Simulation summary

At the transition-state theory on PBE0-D3(BJ) on r2SCAN+rVV10 geometries level, one H2 molecule in vitreous SiO$_{2}$ (remark: not checked against measurements; a learned potential made the glass; uncertain by an order of magnitude or more; in some cells one of the path's saddles is unconfirmed, so the barrier may be too low) shows a log10 of the permeability in mol/(m s Pa) (dilute gas, 25 °C, median over 5 cells) of -18.7, a log10 of the permeability in mol/(m s Pa) (dilute gas, 200 °C, median over 5 cells) of -16.6, a log10 of the permeability in mol/(m s Pa) (dilute gas, 400 °C, median over 5 cells) of -15.5 and a log10 of the permeability in mol/(m s Pa) (dilute gas, 900 °C, median over 5 cells) of -14.2.